{"formula": "AsCu₄Ge₃La₂", "sg": "P4mm, tetragonal", "xc": "DFT-r2SCAN", "mean Bader atomic volume of lanthanum [Å³]": 21.5, "mean Bader atomic volume of copper [Å³]": 14.3, "mean Bader atomic volume of germanium [Å³]": 19.6, "mean Bader atomic volume of arsenic [Å³]": 22.1}
{"formula": "BiMn₂Se₄", "sg": "Cmcm, orthorhombic", "xc": "DFT-r2SCAN", "mean Bader atomic volume of bismuth [Å³]": 22.9, "mean Bader atomic volume of manganese [Å³]": 12.0, "mean Bader atomic volume of selenium [Å³]": 27.8}
{"formula": "Ca₃Ni₄Sn₄", "sg": "I4̄3m, cubic", "xc": "DFT-r2SCAN", "mean Bader atomic volume of calcium [Å³]": 15.0, "mean Bader atomic volume of nickel [Å³]": 16.1, "mean Bader atomic volume of tin [Å³]": 30.2}
{"formula": "Fe₄P₂Th", "sg": "Pnnm, orthorhombic", "xc": "DFT-r2SCAN", "mean Bader atomic volume of thorium [Å³]": 20.1, "mean Bader atomic volume of iron [Å³]": 11.7, "mean Bader atomic volume of phosphorus [Å³]": 17.3}
{"formula": "Ag₂GeRb₂Se₄", "sg": "Fddd, orthorhombic", "xc": "r2SCAN+rVV10", "mean Bader atomic volume of rubidium [Å³]": 28.1, "mean Bader atomic volume of silver [Å³]": 24.9, "mean Bader atomic volume of germanium [Å³]": 15.6, "mean Bader atomic volume of selenium [Å³]": 34.1}
{"formula": "ScMgZn10", "sg": "Pmmm", "xc": "DFT-r2SCAN", "mean Bader atomic volume of scandium [Å³]": 12.9, "mean Bader atomic volume of magnesium [Å³]": 7.5, "mean Bader atomic volume of zinc [Å³]": 16.8}
{"formula": "ordered Mg₀.₇₅Cd₀.₂₅CO₃", "sg": "R32, rhombohedral", "xc": "DFT-r2SCAN", "mean Bader atomic volume of magnesium [Å³]": 4.7, "mean Bader atomic volume of cadmium [Å³]": 14.6, "mean Bader atomic volume of carbon [Å³]": 2.8, "mean Bader atomic volume of oxygen [Å³]": 13.4}
{"formula": "BNiRh", "sg": "F4̄3m, cubic", "xc": "DFT-r2SCAN", "mean Bader atomic volume of nickel [Å³]": 10.1, "mean Bader atomic volume of rhodium [Å³]": 14.7, "mean Bader atomic volume of boron [Å³]": 7.0}
{"formula": "LaPdZn₃", "sg": "Cmcm, orthorhombic", "xc": "DFT-r2SCAN", "mean Bader atomic volume of lanthanum [Å³]": 22.8, "mean Bader atomic volume of palladium [Å³]": 23.1, "mean Bader atomic volume of zinc [Å³]": 17.1}
{"formula": "Ag₃Ba₂In₂", "sg": "Cmcm, orthorhombic", "xc": "DFT-r2SCAN", "mean Bader atomic volume of barium [Å³]": 29.1, "mean Bader atomic volume of silver [Å³]": 29.2, "mean Bader atomic volume of indium [Å³]": 28.2}
{"formula": "GaHfRuSc", "sg": "P4mm, tetragonal", "xc": "DFT-r2SCAN", "mean Bader atomic volume of scandium [Å³]": 10.9, "mean Bader atomic volume of hafnium [Å³]": 14.3, "mean Bader atomic volume of ruthenium [Å³]": 23.2, "mean Bader atomic volume of gallium [Å³]": 21.9}
{"formula": "Ga₃Mg₂Zn₄", "sg": "P1̄, triclinic", "xc": "DFT-r2SCAN", "mean Bader atomic volume of magnesium [Å³]": 6.8, "mean Bader atomic volume of zinc [Å³]": 18.0, "mean Bader atomic volume of gallium [Å³]": 22.0}
{"formula": "Ra2InO3F", "sg": "P4/nmm", "xc": "DFT-r2SCAN", "mean Bader atomic volume of radium [Å³]": 27.8, "mean Bader atomic volume of indium [Å³]": 11.9, "mean Bader atomic volume of oxygen [Å³]": 14.8, "mean Bader atomic volume of fluorine [Å³]": 16.8}
{"formula": "chromic arsenate", "sg": "Pnma, orthorhombic", "xc": "r2SCAN+U", "mean Bader atomic volume of chromium [Å³]": 7.9, "mean Bader atomic volume of arsenic [Å³]": 7.4, "mean Bader atomic volume of oxygen [Å³]": 13.0}
{"formula": "HfPt2Au", "sg": "P4/mmm", "xc": "DFT-r2SCAN", "mean Bader atomic volume of hafnium [Å³]": 11.8, "mean Bader atomic volume of platinum [Å³]": 19.4, "mean Bader atomic volume of gold [Å³]": 17.7}
{"formula": "BaGe₂MgZn₂", "sg": "P3̄m1, trigonal", "xc": "DFT-r2SCAN", "mean Bader atomic volume of barium [Å³]": 27.9, "mean Bader atomic volume of magnesium [Å³]": 6.5, "mean Bader atomic volume of zinc [Å³]": 19.5, "mean Bader atomic volume of germanium [Å³]": 29.1}
{"formula": "Y4NiPd3", "sg": "Pm", "xc": "DFT-r2SCAN", "mean Bader atomic volume of yttrium [Å³]": 16.4, "mean Bader atomic volume of nickel [Å³]": 24.2, "mean Bader atomic volume of palladium [Å³]": 28.0}
{"formula": "AuCaScSn", "sg": "F4̄3m, cubic", "xc": "DFT-r2SCAN", "mean Bader atomic volume of calcium [Å³]": 13.2, "mean Bader atomic volume of scandium [Å³]": 13.2, "mean Bader atomic volume of gold [Å³]": 31.7, "mean Bader atomic volume of tin [Å³]": 34.7}
{"formula": "Ir₉Sc₂Y", "sg": "R3̄m, rhombohedral", "xc": "DFT-r2SCAN", "mean Bader atomic volume of yttrium [Å³]": 14.0, "mean Bader atomic volume of scandium [Å³]": 10.8, "mean Bader atomic volume of iridium [Å³]": 18.5}
{"formula": "P₂PtSr₂", "sg": "C2/m, monoclinic", "xc": "DFT-r2SCAN", "mean Bader atomic volume of strontium [Å³]": 19.1, "mean Bader atomic volume of platinum [Å³]": 26.2, "mean Bader atomic volume of phosphorus [Å³]": 27.4}
{"formula": "CaMn3P2", "sg": "C2/m", "xc": "DFT-r2SCAN", "mean Bader atomic volume of calcium [Å³]": 14.5, "mean Bader atomic volume of manganese [Å³]": 13.2, "mean Bader atomic volume of phosphorus [Å³]": 25.8}
{"formula": "K3SrAc2O6", "sg": "C2/m", "xc": "DFT-r2SCAN", "mean Bader atomic volume of potassium [Å³]": 20.4, "mean Bader atomic volume of strontium [Å³]": 17.6, "mean Bader atomic volume of actinium [Å³]": 22.4, "mean Bader atomic volume of oxygen [Å³]": 18.4}
{"formula": "K₂Co₃(P₂O₇)₂·2H₂O", "sg": "P2₁/c, monoclinic", "xc": "r2SCAN+U", "mean Bader atomic volume of potassium [Å³]": 20.1, "mean Bader atomic volume of cobalt [Å³]": 9.3, "mean Bader atomic volume of hydrogen [Å³]": 1.7, "mean Bader atomic volume of phosphorus [Å³]": 2.8, "mean Bader atomic volume of oxygen [Å³]": 15.5}
{"formula": "Ba₄LaO₁₂Ru₃", "sg": "Cm, monoclinic", "xc": "DFT-r2SCAN", "mean Bader atomic volume of barium [Å³]": 23.6, "mean Bader atomic volume of lanthanum [Å³]": 17.5, "mean Bader atomic volume of ruthenium [Å³]": 10.1, "mean Bader atomic volume of oxygen [Å³]": 13.5}